Calculations on Ni2VSi3 in Ibam, #72 with hybrid DFT (HSE06) yield a density of states within about 0.4 eV of the Fermi level of 0.292 states/eV per atom.